α-cristobalite SiO2(101) with 4.9 single silanols per nm², band of the C-C stretch of CH bonded to two C and Hf (the lower in wavenumber of 2 such; one mode per cell) at the reacting site before the step O-Hf(C5H5)(OH)2* + H2O → O-Hf(OH)3* + CpH (earlier: HfCp(NMe2)3 binds at O-H and loses NMe2 as HNMe2, then H2O replaces the grafted group's NMe2 with OH, releasing HNMe2 (twice)), 1.6 nm² cell / GGA-PBEsol (remark: not checked against measurements; rough, from few k-points) / infrared intensity (per cell, summed over both in-plane directions): 0.0 km/mol
m-hafnium oxide, (Sn_Hf + Lu_Hf) complex, charge +1, spin 1, about C1 symmetry, nucleus: Sn with 6 O at 2.00 to 2.14 Å, part of the defect, 4.49 Å from the atom with the most spin / DD-PBE0 on HSE06 geometries / net spin on the atom (in its Voronoi cell): -0.007 electrons